crystal  space group  system  theory  result
GaCdAgTe3  Cm  (010) face, 8.9 Å thick film  HISS+SOC  valence band maximum below the vacuum level 5.74 eV
PtVSe3Te  Pm  -  HSE03  maximum site-projected spin moment 1.377 μ_B
WPdP2  P63/mmc  -  DFT-PBEsol  arithmetic mean of the Voigt and Reuss shear moduli 79.10 GPa; isotropic Young's modulus in the Voigt–Reuss–Hill (VRH) scheme 209.8 GPa; elastic constant C11 268.1 GPa; elastic constant C12 149.7 GPa; elastic constant C13 164.5 GPa; elastic constant C33 327.6 GPa
ZnInGaSe3Te  P1  neutral Ga-on-Te antisite, 35-atom cell  RS-DDH  computed energy gap between occupied and unoccupied states 0.877 eV; total spin moment per cell 1 μ_B; maximum site-projected spin moment 0.158 μ_B